DFT results

| formula | symmetry | theory | highest magnetic moment on any atom [μB] | Js [T] | Fermi-level spin polarization magnitude [%] |
|---|---|---|---|---|---|
| orthorhombic Ga12Mn5 | Amm2, no. 38 | r2SCAN | 3.78 | 0.17 | 17 |